First-principles data

F4Se in P212121, no. 19 (spin-paired calculation) was studied in r2SCAN+U+rVV10, where its theoretical minimum direct energy gap equals 5.06 eV.
O5PtSn3 in P2/m, no. 10 was studied in r2SCAN+rVV10, where its formation enthalpy equals -1.65 eV/atom.
Fe14O21·2H2O in C2, no. 5 was studied in r2SCAN+U+rVV10, where its mean atomic volume equals 9.9 A^3/atom.
Within r2SCAN+rVV10, F7IrTe in C2, no. 5 is found to have a formation enthalpy of -1.84 eV/atom.
Within r2SCAN, AlO4P in R3c, no. 161 is found to have a bulk modulus of 112 GPa. In experiments on AlO4P (berlinite, P3121), the bulk modulus is 36 GPa (single crystal, isothermal, pressure derivative assumed 4, static compression).
Within r2SCAN, Ge3SrW5 in Pmma, no. 51 is found to have a density of 11.96 g/cc, a signed distance to the hull of all other phases (positive above) of 97 meV per atom, a cohesive energy of 6.01 eV/atom and a DOS at the Fermi level of 0.40 per eV per atom.
Within r2SCAN, La2NiRuO6 in P21/c is found to have a bulk modulus of 168 GPa.
a (114)-oriented B2BeFe5 surface in I4/mcm, no. 140 was studied in r2SCAN, where its E_surf equals 2.87 J/m^2.
Within r2SCAN, Ga2HfO3 in P21/c, no. 14 is found to have a formation enthalpy of -2.39 eV/atom.
Within r2SCAN, Cu3Mn2Rh in P4/mmm, no. 123 is found to have a site magnetic moment (max.) of 3.87 Bohr magnetons, a magnetization of 0.04 T, an absolute spin polarisation at the Fermi level of 34 % and an energy gain of the FM state over the most stable alternative spin configuration of -183.8 meV per magnetic atom.
B5C36N5 in P1, no. 1 was studied in derived from diffusion Monte Carlo on cohesion (with LDA's fixed nodes) and from the RPA on formation and cohesion (on r2SCAN's orbitals), where its amount by which the random phase approximation underestimates the cohesive energy equals 0.48 eV/atom.
Within r2SCAN, OSi2Ti5 in Pbam, no. 55 is found to have a mean atomic volume of 14.0 A^3/atom.